Computed values

Q: What does DFT (r2SCAN) give for monoclinic LiAs₂PO₇ (space group P2₁, monoclinic)?
A: The E_form is -1.76 eV per atom.

Task: estimate the r²SCAN+rVV10 result for KAsP2S6 (space group P21).
Answer: E_form -0.51 eV per atom

Q: What does DFT (r2SCAN) give for hexagonal BaSrPt₂ (space group P-6m2, hexagonal)?
A: The E_form is -0.88 eV per atom.

Task: estimate the r²SCAN+rVV10 result for hexagonal NaSnSb (space group P6₃mc, hexagonal).
Answer: E_form -0.31 eV per atom

Task: estimate the DFT (r2SCAN) result for ReCoSi (space group P4/nmm).
Answer: E_form -0.12 eV per atom

Q: What does DFT (r2SCAN) give for cubic CuHg₄ (space group Im-3m, cubic)?
A: The E_form is 0.05 eV per atom.

Q: What does hybrid DFT (HSE06) give for ilmenite AgSbO₃ (space group R-3, rhombohedral)?
A: The E_form is -1.01 eV per atom.

Q: What does DFT (r2SCAN) give for cubic Li₂MgIn (space group Fm-3m, cubic)?
A: The E_form is -0.27 eV per atom.

Task: estimate the DFT (r2SCAN) result for tetragonal Rb₂Br₃ClF₂ (space group P4mm, tetragonal).
Answer: E_form -1.50 eV per atom

Task: estimate the DFT (r2SCAN) result for rhombohedral Ba₂ThPoO₆ (space group R-3, rhombohedral).
Answer: E_form -2.79 eV per atom

Q: What does hybrid DFT (HSE06) give for Be2SbN3 (space group Cmc21)?
A: The E_form is -0.41 eV per atom.

Q: What does DFT-PBE give for tetragonal LiBaAuSb₂ (space group P4/nmm, tetragonal)?
A: The E_form is -0.68 eV per atom.

Q: What does DFT (r2SCAN) give for LiMgPdGe (space group F-43m)?
A: The E_form is -0.53 eV per atom.

Q: What does DFT-PBE give for rhombohedral Ce₂CoRh₃ (space group R-3m, rhombohedral)?
A: The E_form is -0.59 eV per atom.

Q: What does DFT (r2SCAN) give for tetragonal ErMgGa₃ (space group I-4m2, tetragonal)?
A: The E_form is -0.43 eV per atom.

Task: estimate the DFT-PBEsol result for tetragonal ScZrRh₅P₂ (space group P4/mmm, tetragonal).
Answer: E_form -1.05 eV per atom

Q: What does DFT (r2SCAN) give for trigonal CaY₅As₄ (space group P-3m1, trigonal)?
A: The E_form is -1.40 eV per atom.

Q: What does r²SCAN+rVV10 give for rhombohedral Ag₃TeSe₃Cl (space group R3m, rhombohedral)?
A: The E_form is -0.20 eV per atom.

Task: estimate the DFT (r2SCAN) result for hexagonal ReMnB₄ (space group P-6m2, hexagonal).
Answer: E_form -0.34 eV per atom

Q: What does DFT (r2SCAN) give for rhombohedral ThHfN₂ (space group R-3m, rhombohedral)?
A: The E_form is -1.80 eV per atom.

Q: What does DFT (r2SCAN) give for tetragonal Be₃PdS₄ (space group P4₂/mmc, tetragonal)?
A: The E_form is -1.02 eV per atom.

Task: estimate the r²SCAN+rVV10 result for trigonal AlNH₂ (space group P3m1, trigonal).
Answer: E_form -0.71 eV per atom

Q: What does DFT (r2SCAN) give for cubic Mg₂RhAl (space group F-43m, cubic)?
A: The E_form is -0.42 eV per atom.

Task: estimate the r²SCAN+D4 result for trigonal Zr₃Te₄S₂ (space group P3m1, trigonal).
Answer: E_form -1.30 eV per atom